Simulation summary

VCoSiGe in Pmm2, m/n superlattice, m = 1, n = 1
functional: PET-OMat-S (machine-learned potential)
Debye temperature from elastic wave velocities: 523.7 K

Ni₂Pd₂Au in Pmmn, m/n superlattice, m = 2, n = 2
functional: MACE-MPA-0 (machine-learned potential)
cell volume per atom: 14.3 Å³ per atom

TiW₂N in P4/nmm
functional: r²SCAN
mass density: 13.77 g cm⁻³
average nearest-neighbor distance: 2.201 Å
cell length a: 3.104 Å
length of lattice vector c: 10.75 Å
mean Ti–neighbor distance (5 nearest neighbors): 2.166 Å

PbZnSe₂, two-dimensional crystal, two monolayers in the same orientation, selenium above selenium
functional: r2SCAN+rVV10
remark: doubtful
work function: 2.60 eV

Ge4N4SO in Cm
functional: LDA
calculated energy gap: 2.56 eV

V₂FeRu in P4/mmm, m/n superlattice, m = 1, n = 1
functional: TM
net magnetic moment μ: 0.38 μ_B/atom

chalcopyrite ZnSnP2 in I-42d
functional: GLLB-SC
directionally averaged hole effective mass (harmonic mean): 0.190 m0

Heusler NbCo₂Ga
functional: GGA-PBEsol
DOS near E_F (about ±0.4 eV): 0.520 states/eV per atom
spin polarization near the Fermi level: 8.74 %
max. atomic spin moment m_s: 0.990 μ_B
magnetocrystalline anisotropy energy E_MCA (positive favors an easy axis): 0.000 meV per atom
MAE per unit volume (positive for easy-axis anisotropy): 0.000 MJ/m³
local orbital moment on the most magnetic species: 0.035 μ_B

ordered Mg₀.₅Cd₀.₅Te in P4/mmm, m/n superlattice, m = 1, n = 1
functional: r²SCAN
DOS near E_F (about ±0.4 eV): 0.295 states/eV per atom

Y3ZrIr4 in P4/mmm
functional: MS2
DOS near E_F (about ±0.4 eV): 0.460 states/eV per atom

SrCaNi₂Sn₂Ge₄ in Amm2, m/n superlattice, m = 1, n = 1
functional: SCAN
remark: doubtful: it includes the strain energy of another functional's geometry
formation enthalpy: -0.46 eV per atom

Hf3Ti3Al2 in Pmm2, 1 + 1 superlattice
functional: MACE-MPA-0 (machine-learned potential)
modulus of rigidity (Hill average): 52.47 GPa
isotropic Young's modulus in the Voigt–Reuss–Hill (VRH) scheme: 137.3 GPa
ω_max(Γ) of the simulation cell: 250.7 cm⁻¹
Voigt-Reuss-Hill Poisson ratio ν_VRH: 0.308
longitudinal wave speed c_L in a polycrystal: 4.806 km/s
aggregate shear-wave velocity V_S: 2.530 km/s

B2 IrAl in Pm-3m
functional: AM05
cell volume per atom: 13.3 Å³ per atom

In₂H₂SeS in P1̄, m/n superlattice, m = 2, n = 2
functional: LDA
calculated energy gap: 1.25 eV

LaPt₂Ga₂ in P4/nmm
functional: r²SCAN
DOS near E_F (about ±0.4 eV): 0.625 states/eV per atom

Sr₂Ag₂PBi in P3m1
functional: OFR2
cell volume per atom: 26.1 Å³ per atom